Simulation summary

La3Ir2 (R-3), (10-11) surface by r²SCAN => E_surf 0.77 J/m2
LaMg₆Zn₂(112) (P4/mmm) by r²SCAN (remark: on (112), next to La, Mg and Zn) => r²SCAN co-adsorption energy of adjacent H₂ fragments -0.86 eV